Computed values

Crystal & Space group & System & expt. & Theory & Ionization potential [eV] \\
\hline
rhombohedral KInS2 & R-3m, rhombohedral & (11-20) slab, 5.9 Å film & - & DFT-r2SCAN & 4.76 \\
rocksalt BaO & - & (001) slab, 11.2 Å film & BaO (Fm-3m): ionisation energy = 5 eV (photoemission threshold) & DFT-PBE & 3.05 \\
chalcopyrite MgSiAs2 & I-42d & (110) surface, 10.5 Å film & - & DFT-PBE & 5.17 \\
monoclinic Pb5Se3Te2 & C2/m, monoclinic & (100) slab, 19.1 Å film & - & DFT-PBEsol & 4.72 \\